Calculated properties

We ran HSEsol on RhPt₂Zn intermetallic (space group No. 65) ((001) plane strained biaxially by -3%) (remark: without LO-TO splitting) and found that its highest zone-center phonon frequency is 262 cm-1.
When SrZn2Ga3 (space group P6/mmm) is calculated with PET-OMat-S (machine-learned potential), the elastic constant C44 is 15.09 GPa, the Poisson's ratio (Hill average) is 0.300, the longitudinal speed of sound in a polycrystal is 3.615 km/s, the transverse speed of sound in a polycrystal is 1.933 km/s and the elastic Debye temperature is 235.1 K.
We ran HSE06 on Pb₄SeS₂Te (space group No. 47) (remark: without LO-TO splitting) and found that its highest zone-center phonon frequency is 200 cm-1.
We ran r²SCAN+SOC on CaCd₄Zn₂ intermetallic (space group No. 139) and found that its density of states within about 0.2 eV of the Fermi level is 0.284 states/eV per atom.
When MoPt2-type VPt2 (space group Immm) is calculated with HSEsol (remark: without LO-TO splitting), the highest zone-center phonon frequency is 247 cm-1.
We ran AM05 on Mg3La3AlGa2Si3 (space group C2) (remark: doubtful: it includes the strain energy of another functional's geometry) and found that its formation energy is -0.41 eV/atom.
When AlVO₄ (aluminium orthovanadate) (space group No. 12) is calculated with WC, the formation energy is -2.74 eV/atom.
We ran PBEsol on cubic perovskite CsYbCl₃ (space group No. 221) (+0.8% axial strain in the [110] direction) and found that its static dielectric constant is 9.4.
We ran PBEsol on the vanadium rhenium copper arsenide V₄ReCu₃As₄ (space group No. 107) and found that its formation energy is -0.21 eV/atom.
We ran r2SCAN on CuAuZnGeSe₄ (space group No. 82) and found that its volume is 23.1 Å³/atom.
We ran LAK on Pb₄S₆SeTe (space group No. 160) (lattice fixed to that of Sn₄S₆SeTe) and found that its density of states within about 0.4 eV of the Fermi level is 0.362 states/eV per atom.
When AgGa₂PTe₂ (space group No. 119) is calculated with PBEsol, the formation energy is -0.22 eV/atom.
When ScAlO3 (space group P21/m) is calculated with PBEsol, the mean electron effective mass is 2.23 m_e.
We ran PET-MAD-S 1.6 (machine-learned potential) on Cd₇Se₃Te₄ (space group No. 160) and found that its volume is 32.4 Å³/atom.
We ran PBEsol on the barium bismuth niobium oxide Ba₂BiNbO₆ (space group No. 12) and found that its mean electron effective mass is 0.48 m_e.
We ran PBE0-1/3 on AgRhGeS₄ (space group No. 74) and found that its theoretical smallest direct gap is 2.704 eV.
We ran SevenNet-l3i5 (machine-learned potential) on L12 TiPd3 (space group Pm-3m) (-2% biaxial strain in the (001) plane) and found that its lowest optical phonon at the zone centre (negative if imaginary) is 61.92 cm⁻¹.
When YTaN₂O (space group No. 26) is calculated with r2SCAN, the hole mass (harmonic mean over directions) is 0.717 m_e.
We ran r2SCAN on HfZr3Sn2N2 (space group P3m1) and found that its phonon-limited resistivity at 300 K is 20.4 μΩ cm.
We ran HSE06 on InMoO₄F (space group No. 12) and found that its theoretical band gap is 5.47 eV.
We ran LDA on Sr2SnI6 (space group C2/m) (-1.5% biaxial strain in the (001) plane) (remark: without LO-TO splitting) and found that its highest zone-center phonon frequency is 156 cm-1.
When Sc2Pd2AgAu (space group Amm2) is calculated with HSE12s, the theoretical band gap is 0.00 eV.
We ran PET-OMAD-S (machine-learned potential) on Ga3PSb2 (space group P3m1) and found that its volume is 25.5 Å³/atom.
When SnSi₄C₅ (space group No. 44) is calculated with AK13, the hole mass (harmonic mean over directions) is 0.659 m_e.
We ran PBEsol on TaPt₂ intermetallic (space group No. 63) (-1.5% axial strain in the [100] direction) and found that its density of states within about 0.2 eV of the Fermi level is 0.427 states/eV per atom, its energy relative to the unstrained cell is 4.463 meV/atom and its uniaxial stress, positive in tension is -6.376 GPa.
When RbYTe2 (space group P-3m1) is calculated with SG4 (remark: without LO-TO splitting), the highest zone-center phonon frequency is 185 cm-1.
We ran PET-OMat-S (machine-learned potential) on Mg6Zn2N (space group Fm-3m) and found that its bulk modulus is 53 GPa.
When Ba₂Cd₂Au₄ZnCu (space group No. 21) is calculated with PBEsol (remark: without LO-TO splitting), the highest zone-center phonon frequency is 147 cm-1.
We ran evGW0@r²SCAN on AsF₄ (space group No. 1) (under 3 GPa) and found that its theoretical smallest direct gap is 9.026 eV.
We ran r2SCAN on TiIrZnAl (space group F-43m) and found that its lowest optical phonon at the zone centre (negative if imaginary) is 122.8 cm⁻¹.
When tetragonal magnesium dihydride (under 1.5 GPa) is calculated with r2SCAN (remark: doubtful), the mean linear thermal expansion coefficient at 300 K is 4.918 10⁻⁶/K, the thermal expansion coefficient across the c axis at 300 K is 4.367 10⁻⁶/K, the thermal expansion coefficient along the c axis at 300 K is 6.020 10⁻⁶/K and the mean Grüneisen parameter at 300 K is 0.445.
We ran PBEsol on the tungsten ruthenium germanide WRu₃Ge₄ (space group No. 146) and found that its volume is 14.4 Å³/atom.